Simulation summary

TiSc3N4 (Cmmm); DFT (r2SCAN); r2SCAN resistivity of a square wire of width 8 nm at 300 K, including any spin-orbit correction: 26.8 μΩ·cm; electron transport relaxation time τtr at 300 K (Drude model, r2SCAN, incl. any SOC correction): 15.1 fs; electrical resistivity due to phonon scattering at 77 K in the Ziman approximation, using r2SCAN with any correction for spin-orbit interaction: 0.71 μΩ·cm; ωp (r2SCAN + SOC correction, if any): 4.69 eV; temperature coefficient of the phonon-limited resistivity at 300 K (r2SCAN, with any spin-orbit correction): 0.495 % per K; resistivity anisotropy ρ_max/ρ_min (r2SCAN, with any spin-orbit correction): 1.18
SrSeHI (P63mc); r2SCAN+rVV10; calculated band gap: 3.7 eV